Simulation summary

Task: estimate the ωB97M-V//r2SCAN+rVV10 result for CO on zinc-blende ZnS(110) covered by one H2S per top-layer Zn, one third dissociated to SH + H (molecularly adsorbed at 0.82 per nm²) (remark: not checked against measurements; the surface is metastable, as it has a lower form).
Answer: adsorption energy (negative if bound) -0.20 eV

Task: estimate the RPBE//rev-vdW-DF2 result for NO adsorbed on Cl-precovered Ru(0001) with 5.9 Cl atoms per nm² (simulation cell of 1.02 nm² in the surface plane) (remark: the same calculation in rev-vdW-DF2 missed its lab check on clean surfaces).
Answer: adsorption energy (negative if bound) -2.15 eV and change in adsorption energy from the clean surface (positive if weaker) 0.03 eV

Q: What does rev-vdW-DF2//r2SCAN+rVV10 give for Zr(NMe2)4 adsorbed on bare MgO(100) (molecularly adsorbed at 0.71 per nm²) (remark: not checked against measurements)?
A: The adsorption energy (negative if bound) is -1.46 eV.

Q: What does optB88-vdW//rev-vdW-DF2 give for adsorbed HCN on Al/Ru-terminated RuAl(110) (remark: the same calculation in rev-vdW-DF2 missed its lab check)?
A: The adsorption energy (negative if bound) is -2.16 eV and the formation energy (against CH4(g), NH3(g) and H2(g)) is 0.94 eV.

Q: What does rev-vdW-DF2 give for SiH2Cl2 adsorbed on Si-terminated NiSi2(111) precovered with 7.8 CO per nm² (1.15 nm² cell) (remark: this method missed its lab check on clean surfaces; the surface itself rearranges; the layer rearranges into a lower form than its reference; an adsorbed state may be short-lived; the layer has a lower arrangement that the search missed; the layer is metastable)?
A: The adsorption energy (negative if bound) is -0.44 eV and the change in adsorption energy from the clean surface (positive if weaker) is -0.09 eV.

Task: estimate the rev-vdW-DF2 result for AlH2(Me-amd) adsorbed on Al/Cu-terminated η2-CuAl(001) (axes b < c < a) (Me-amd: N,N'-dimethylacetamidinate) (remark: this method missed its lab check).
Answer: adsorption energy (negative if bound) -2.37 eV and formation energy (against Al(s), CH4(g), NH3(g) and H2(g)) 1.74 eV

Q: What does rev-vdW-DF2 give for Ir(EtCp)(cod) adsorbed on Ir(211) precovered with 1.1 (EtCp) per nm² (1.82 nm² cell, cod: 1,5-cyclooctadiene) (remark: this method missed its lab check on clean surfaces; the layer rearranges into a higher form than its reference, and a lower one may exist; an adsorbate's ring lies on the surface, and has nearly left its metal; the search may have missed a lower arrangement of the layer)?
A: The adsorption energy (negative if bound) is -3.69 eV and the change in adsorption energy from the clean surface (positive if weaker) is 0.66 eV.

Task: estimate the optB88-vdW//rev-vdW-DF2 result for atomic Br adsorbed on Sc/Si-terminated ScSi(010) (axes c < a < b) (remark: the same calculation in rev-vdW-DF2 missed its lab check).
Answer: adsorption energy (negative if bound) -4.42 eV and formation energy (against HBr(g) and H2(g)) -2.79 eV